## ordered GaSe₀.₅S₀.₅ (space group R3m, no. 160), atomically thin sheet, N = 3 layers
r2SCAN results
remark: doubtful
electron affinity: 3.6 eV

## ZnBeS₂, (010) slab, ~12 Å slab cut parallel to {10-10} of the hexagonal parent structure, with Se occupying the outermost S sites
r2SCAN results
electron affinity: 2.7 eV

## (001) HfIn₂O₅ surface (space group Cmcm, no. 63), 16.1-Å-thick slab
PBEsol results
electron affinity: 4.0 eV

## MgZn2P2 (space group P-3m1), (11-20) surface, 7.8 Å film
r2SCAN results
electron affinity: 3.4 eV

## SnI₂O₆F₂, P substituting for O (P_O) (site 1 of 3) in a sheet, 1 out of 18
PBEsol results
remark: doubtful
electron affinity: 5.0 eV

## (100) Cd₄MgS₃Te₂ surface (space group I4̄m2, no. 119), 6.5-Å-thick slab
HSE12s results
electron affinity: 3.7 eV

## BaZnO2 (space group Pna21), (010) surface, 3.7 Å film
PBEsol results
electron affinity: 1.4 eV

## (001) MgB₂C₂ surface (space group Pnnm, no. 58), 5.5-Å-thick slab
r2SCAN+D3(BJ) results
electron affinity: 3.8 eV

## ReSeTe (space group P1̄, no. 2), atomically thin sheet, N = 2 layers
rev-vdW-DF2 results
electron affinity: 3.9 eV

## SrGaAlSe4 (space group P4/nbm), (101) surface, 12.0 Å film
PBEsol+D3 results
electron affinity: 3.7 eV

## (110) IrCuS₂ surface (space group P2₁/m, no. 11), 12.2-Å-thick slab
PBEsol results
electron affinity: 4.6 eV

## RbInPo (space group Cmcm), (001) surface, 8.3 Å film
MS0 results
electron affinity: 2.8 eV